At the harmonic transition-state theory on rev-vdW-DF2 level, the reaction NCCHO* → CHCN* + O* on Cu(111) (remark: this method missed its lab check on barriers) shows a log10 of the forward rate constant in s⁻¹ (200 °C) of -0.3, a log10 of the forward rate constant in s⁻¹ (300 °C) of 1.9, a log10 of the forward rate constant in s⁻¹ (400 °C) of 3.4, a log10 of the backward rate constant in s⁻¹ (300 °C, per site at unit coverages) of 3.0 and a log10 of the reaction probability per collision from the gas (300 °C) of -9.1.

At the harmonic transition-state theory on r2SCAN+rVV10//rev-vdW-DF2 level, the reaction Mo(acac)* + O* → Mo(CH3C(O)CHC(CH2)O)* + OH* on Mo(111) (acac: acetylacetonate) (remark: the same calculation in rev-vdW-DF2 missed its lab check on barriers) shows a log10 of the forward rate constant in s⁻¹ (200 °C, per site at unit coverages) of 4.8, a log10 of the forward rate constant in s⁻¹ (300 °C, per site at unit coverages) of 6.1, a log10 of the forward rate constant in s⁻¹ (400 °C, per site at unit coverages) of 7.0 and a log10 of the backward rate constant in s⁻¹ (300 °C, per site at unit coverages) of 5.4.

At the harmonic transition-state theory on RPBE//rev-vdW-DF2 level, the reaction RuF2* → RuF* + F* on Ru/Si-terminated CsCl-type RuSi(110) shows a log10 of the forward rate constant in s⁻¹ (200 °C) of 11.2, a log10 of the forward rate constant in s⁻¹ (300 °C) of 11.5, a log10 of the forward rate constant in s⁻¹ (400 °C) of 11.8 and a log10 of the backward rate constant in s⁻¹ (300 °C, per site at unit coverages) of 1.8.

At the harmonic transition-state theory on rev-vdW-DF2 level, cleavage of hydrogen from surface-bound SiH3OH, with SiH2OH and H both staying adsorbed, on Mo5Si3(110) terminated by silicon (remark: this method missed its lab check on barriers; only an estimate, as no saddle converged) shows a log10 of the forward rate constant in s⁻¹ (200 °C) of 9.8, a log10 of the forward rate constant in s⁻¹ (300 °C) of 10.3, a log10 of the forward rate constant in s⁻¹ (400 °C) of 10.7, a log10 of the backward rate constant in s⁻¹ (300 °C, per site at unit coverages) of 4.7 and a log10 of the reaction probability per collision from the gas (300 °C) of 0.0.

At the harmonic transition-state theory on optB88-vdW//rev-vdW-DF2 level, the reaction Cu(dmap)2* → Cu(CH3N(CH3)CH2C(CH3)O)(dmap)* + H* on Al-terminated θ-CuAl2(001) precovered with 21.9 Cu per nm² (1.83 nm² cell, dmap: 1-dimethylamino-2-propoxide) (remark: the same calculation in rev-vdW-DF2 missed its lab check on clean surfaces' barriers; the surface itself rearranges; a bond is so stretched that an adsorbate may be little more than its pieces; the layer has a lower arrangement that the search missed; the barrier may be far too high, as the path may not begin at the reactant's lowest pose; the layer rearranges into a lower form than its reference; the layer is metastable; may be too fast, as any rise to the separated fragments isn't counted) shows a log10 of the forward rate constant in s⁻¹ (200 °C) of 0.3, a log10 of the forward rate constant in s⁻¹ (300 °C) of 2.6 and a log10 of the forward rate constant in s⁻¹ (400 °C) of 4.3.

At the harmonic transition-state theory on optB88-vdW//rev-vdW-DF2 level, Br transfer from Al(N(CH3)2)3Br* to the Al/Sc-terminated Al3Sc(111) surface to give Al(N(CH3)2)3* and Br* (remark: the same calculation in rev-vdW-DF2 missed its lab check on barriers) shows a log10 of the forward rate constant in s⁻¹ (200 °C) of 8.2, a log10 of the forward rate constant in s⁻¹ (300 °C) of 9.3, a log10 of the forward rate constant in s⁻¹ (400 °C) of 10.1 and a log10 of the backward rate constant in s⁻¹ (300 °C, per site at unit coverages) of 5.5.

According to harmonic transition-state theory on RPBE//rev-vdW-DF2, the reaction Si2H6* → 2 SiH3* on Sc/Si-terminated ScSi(010) (axes c < a < b) (remark: the barrier may be too low, as DFT didn't follow the whole path; an earlier saddle may be higher; the saddle is mainly another motion than the bond's breaking) has a log10 of the forward rate constant in s⁻¹ (200 °C) of 8.8, a log10 of the forward rate constant in s⁻¹ (300 °C) of 9.7, a log10 of the forward rate constant in s⁻¹ (400 °C) of 10.2, a log10 of the backward rate constant in s⁻¹ (300 °C, per site at unit coverages) of 4.8 and a log10 of the reaction probability per collision from the gas (300 °C) of -0.1.

According to harmonic transition-state theory on RPBE//rev-vdW-DF2, CCCHCHCC* → CCCHCCC* + H* on Al/Ir-terminated IrAl(110) (remark: a much lower path may exist) has a log10 of the forward rate constant in s⁻¹ (200 °C) of -7.9, a log10 of the forward rate constant in s⁻¹ (300 °C) of -4.1, a log10 of the forward rate constant in s⁻¹ (400 °C) of -1.3 and a log10 of the backward rate constant in s⁻¹ (300 °C, per site at unit coverages) of 1.5.

According to harmonic transition-state theory on RPBE//rev-vdW-DF2, the reaction Ru(cyclo[C(CH2CH2)CHCHCHCH])(dmpd)* → Ru(dmpd)* + cyclo[C(CH2CH2)CHCHCHCH]* on Ru(10-11) (dmpd: 2,4-dimethylpentadienyl) has a log10 of the forward rate constant in s⁻¹ (200 °C) of 9.8, a log10 of the forward rate constant in s⁻¹ (300 °C) of 10.3, a log10 of the forward rate constant in s⁻¹ (400 °C) of 10.7 and a log10 of the backward rate constant in s⁻¹ (300 °C, per site at unit coverages) of 7.3.

According to harmonic transition-state theory on r2SCAN+rVV10//rev-vdW-DF2, CH3C(CH2)N* → CH3C(CH)N* + H* on Co/Si-terminated CoSi(100) (remark: the same calculation in rev-vdW-DF2 missed its lab check on barriers; the energy of spin polarization is rev-vdW-DF2's; the slab's lower magnetic state isn't used) has a log10 of the forward rate constant in s⁻¹ (200 °C) of 7.6, a log10 of the forward rate constant in s⁻¹ (300 °C) of 8.6 and a log10 of the forward rate constant in s⁻¹ (400 °C) of 9.3.

According to harmonic transition-state theory on optB88-vdW//rev-vdW-DF2, CHOH* dissociation to COH* + H* at the (211) surface of iridium (remark: the same calculation in rev-vdW-DF2 missed its lab check on barriers) has a log10 of the forward rate constant in s⁻¹ (200 °C) of 9.1, a log10 of the forward rate constant in s⁻¹ (300 °C) of 9.8, a log10 of the forward rate constant in s⁻¹ (400 °C) of 10.2 and a log10 of the backward rate constant in s⁻¹ (300 °C, per site at unit coverages) of 4.5.

According to harmonic transition-state theory on optB88-vdW//rev-vdW-DF2, the SiHCl* → SiH* + Cl* step on the Si-terminated PtSi(011) slab (axes b < a < c) (remark: the same calculation in rev-vdW-DF2 missed its lab check on barriers) has a log10 of the forward rate constant in s⁻¹ (200 °C) of 8.0, a log10 of the forward rate constant in s⁻¹ (300 °C) of 8.7, a log10 of the forward rate constant in s⁻¹ (400 °C) of 9.3 and a log10 of the backward rate constant in s⁻¹ (300 °C, per site at unit coverages) of 5.6.

According to harmonic transition-state theory on r2SCAN+rVV10//rev-vdW-DF2, the reaction SiHOCH(CH2N(CH3)2)(CH3)* → SiOCH(CH2N(CH3)2)(CH3)* + H* on Ni/Si-terminated NiSi(111) (remark: the same calculation in rev-vdW-DF2 missed its lab check on barriers; the surface itself rearranges; the saddle has no imaginary mode on a rigid slab) has a log10 of the forward rate constant in s⁻¹ (200 °C) of 9.5, a log10 of the forward rate constant in s⁻¹ (300 °C) of 10.1 and a log10 of the forward rate constant in s⁻¹ (400 °C) of 10.5.

According to harmonic transition-state theory on optB88-vdW//rev-vdW-DF2, the reaction Al(C2H5)2Cl* → Al(C2H5)2* + Cl* on Al-terminated γ-TiAl(110) (remark: the same calculation in rev-vdW-DF2 missed its lab check on barriers; a reactant or product has no intact minimum) has a log10 of the forward rate constant in s⁻¹ (200 °C) of 10.1, a log10 of the forward rate constant in s⁻¹ (300 °C) of 10.6, a log10 of the forward rate constant in s⁻¹ (400 °C) of 10.9 and a log10 of the reaction probability per collision from the gas (300 °C) of 0.0.

According to harmonic transition-state theory on RPBE//rev-vdW-DF2, the reaction CH3C(O)CHCHCHCH* → CH2C(O)CHCHCHCH* + H* on Rh(111) has a log10 of the forward rate constant in s⁻¹ (200 °C) of 7.8, a log10 of the forward rate constant in s⁻¹ (300 °C) of 8.6, a log10 of the forward rate constant in s⁻¹ (400 °C) of 9.3 and a log10 of the backward rate constant in s⁻¹ (300 °C, per site at unit coverages) of 6.8.

According to harmonic transition-state theory on optB88-vdW//rev-vdW-DF2, bond scission in N(CH3)2* yielding CH3NCH2* + H* on hexagonal MoSi2(10-11) terminated by Si atoms (remark: the same calculation in rev-vdW-DF2 missed its lab check on barriers) has a log10 of the forward rate constant in s⁻¹ (200 °C) of 3.5, a log10 of the forward rate constant in s⁻¹ (300 °C) of 5.2, a log10 of the forward rate constant in s⁻¹ (400 °C) of 6.4 and a log10 of the backward rate constant in s⁻¹ (300 °C, per site at unit coverages) of 3.4.

At the harmonic transition-state theory on RPBE//rev-vdW-DF2 level, CH2CH* dissociation to CH2C* + H* at the (0001) surface of cobalt shows a log10 of the forward rate constant in s⁻¹ (200 °C) of 10.9, a log10 of the forward rate constant in s⁻¹ (300 °C) of 11.4, a log10 of the forward rate constant in s⁻¹ (400 °C) of 11.7 and a log10 of the backward rate constant in s⁻¹ (300 °C, per site at unit coverages) of 8.4.

At the harmonic transition-state theory on rev-vdW-DF2 level, the reaction Ti(NH)I2* → Ti(HI)NI* on N/Ti-terminated TiN(100) (remark: this method missed its lab check on barriers) shows a log10 of the forward rate constant in s⁻¹ (200 °C) of -15.4, a log10 of the forward rate constant in s⁻¹ (300 °C) of -10.4, a log10 of the forward rate constant in s⁻¹ (400 °C) of -6.8 and a log10 of the backward rate constant in s⁻¹ (300 °C) of 10.9.

According to harmonic transition-state theory on r2SCAN+rVV10//rev-vdW-DF2, the splitting of surface-bound SiIN(C(CH3)(NCH3))(CH3) into surface-bound SiN(C(CH3)(NCH3))(CH3) and one iodine adatom on the Ni-terminated (100) face of δ-phase Ni2Si (unit cell with b < a < c) (remark: the same calculation in rev-vdW-DF2 missed its lab check on barriers; an adsorbate has partly split) has a log10 of the forward rate constant in s⁻¹ (200 °C) of 11.5, a log10 of the forward rate constant in s⁻¹ (300 °C) of 11.6 and a log10 of the forward rate constant in s⁻¹ (400 °C) of 11.7.

According to harmonic transition-state theory on optB88-vdW//rev-vdW-DF2, the reaction Ta(CH3C(CH2)(CH3)N)(N(CH3)2)3* → Ta(N(CH3)2)3* + CH3C(CH2)(CH3)N* on Si-terminated TaSi2(10-12) (remark: the same calculation in rev-vdW-DF2 missed its lab check on barriers; the barrier may be far too high, as the path may not begin at the reactant's lowest pose) has a log10 of the forward rate constant in s⁻¹ (200 °C) of -10.0, a log10 of the forward rate constant in s⁻¹ (300 °C) of -6.2, a log10 of the forward rate constant in s⁻¹ (400 °C) of -3.5 and a log10 of the backward rate constant in s⁻¹ (300 °C, per site at unit coverages) of -18.4.

According to harmonic transition-state theory on rev-vdW-DF2, the transfer of one hydrogen atom from C2H4* to the surface, leaving CH2CH*, on NiAl(110) (Al/Ni-terminated, 6.4 preadsorbed Al(CH3)/nm²) (0.94 nm² cell) (remark: this method missed its lab check on clean surfaces' barriers; the layer rearranges into a higher form than its reference, and a lower one may exist; only an estimate, as no saddle converged) has a log10 of the forward rate constant in s⁻¹ (200 °C) of -3.3, a log10 of the forward rate constant in s⁻¹ (300 °C) of -0.9, a log10 of the forward rate constant in s⁻¹ (400 °C) of 0.8, a log10 of the backward rate constant in s⁻¹ (300 °C, per site at unit coverages) of 7.1 and a log10 of the reaction probability per collision from the gas (300 °C, if the layer doesn't block it) of -13.8.

According to harmonic transition-state theory on rev-vdW-DF2, the formation of CH3CHCH2* and an adsorbed hydrogen atom from CH3CH2CH2* on silicon-terminated C49-type TiSi2(021) (Miller indices for a < c < b) (remark: this method missed its lab check on barriers) has a log10 of the forward rate constant in s⁻¹ (200 °C) of -1.6, a log10 of the forward rate constant in s⁻¹ (300 °C) of 0.9, a log10 of the forward rate constant in s⁻¹ (400 °C) of 2.6 and a log10 of the backward rate constant in s⁻¹ (300 °C, per site at unit coverages) of 3.5.

According to harmonic transition-state theory on rev-vdW-DF2, cleavage of hydrogen from surface-bound CH3C(CH3)NH, with CH3C(CH3)N and H both staying adsorbed, on Mo3Si(110) terminated by silicon (remark: this method missed its lab check on barriers) has a log10 of the forward rate constant in s⁻¹ (200 °C) of 4.3, a log10 of the forward rate constant in s⁻¹ (300 °C) of 6.2, a log10 of the forward rate constant in s⁻¹ (400 °C) of 7.6, a log10 of the backward rate constant in s⁻¹ (300 °C, per site at unit coverages) of 3.7 and a log10 of the reaction probability per collision from the gas (300 °C) of -0.9.

At the harmonic transition-state theory on optB88-vdW//rev-vdW-DF2 level, cleavage of chlorine from surface-bound AlCl4, with AlCl3 and Cl both staying adsorbed, on RuAl(100) terminated by aluminum (remark: the same calculation in rev-vdW-DF2 missed its lab check on barriers) shows a log10 of the forward rate constant in s⁻¹ (200 °C) of 10.7, a log10 of the forward rate constant in s⁻¹ (300 °C) of 11.1, a log10 of the forward rate constant in s⁻¹ (400 °C) of 11.3 and a log10 of the backward rate constant in s⁻¹ (300 °C, per site at unit coverages) of 10.0.